We ran PET-MAD-S 1.6 (machine-learned potential) on Ti2CN [R-3m] (+1.5% uniaxial strain along [1-100]) and found that its energy difference ΔE with respect to the unstrained lattice is 2.789 meV atom⁻¹ and its stress along the uniaxial loading direction (positive for tension) is 6.114 GPa.

We ran CHGNet 0.3.0 (machine-learned potential) on HfZr2N3 [P-3m1, trigonal] and found that its atomic volume is 12.1 Å³/atom.

When AgInSe2 [I4/mcm, tetragonal] is calculated with DFT (PBE), the DOS within ~0.2 eV of E_F is 0.028 states/eV per atom.

We ran SevenNet-0 (machine-learned potential) on Pb3HfF10 [Pmmm, orthorhombic] and found that its atomic volume is 14.4 Å³/atom.

When In2GaAlP4 [P3m1, trigonal] is calculated with DFT-LDA, the computed E_g is 0.46 eV. Experimentally, Al0.25Ga0.25In0.5P (alloy, F-43m) has a band gap of 2.25 eV (disordered alloy, at direct-indirect crossover composition).

When CsCl-type CsH [Pm-3m] (+0.75% shear strain between [110] and [001]) is calculated with DFT (PBE), the lowest ω_opt(Γ) (< 0 if imaginary) is 277.2 cm^-1 and the one-third of the trace of the high-frequency dielectric tensor is 3.567.

We ran DFT (PBEsol) on Li3Pt [Fm-3m, cubic] and found that its DOS within ~0.2 eV of E_F is 0.302 states/eV per atom and its average band velocity magnitude at E_F is 6.667 10⁵ m/s.

We ran PBE+D3(BJ) on TaW2MoS8 [P3m1] (+3% uniaxial strain along [1-100]) and found that its atomic volume is 18.0 Å³/atom.